Task: estimate the rev-vdW-DF2 result for triclinic ruthenium tetraphosphide.
Answer: energy of a P21/c polymorph relative to this structure 0.014 eV/atom